Computed values

InGaZnO<sub>4</sub> (amorphous, low density, 4.75 g/cm³), H atom (neighbours Ga at 1.62 Å (which has 3 O), In at 2.19 Å (3 O); nearest O at 2.70 and 2.83 Å) at an O vacancy holding one H (charge 0; as H on metal; the missing O was bonded to 1 In, 1 Ga and 1 Zn; nearest metals In at 1.8 Å, Zn at 2.0 Å, Ga at 2.3 Å, In at 3.7 Å and Zn at 4.1 Å) / r²SCAN (remark: a learned potential made the glass; this form is never the stable one in HSE06) / spin-up minus spin-down s-electron count in the atomic PAW sphere: 0.029 electrons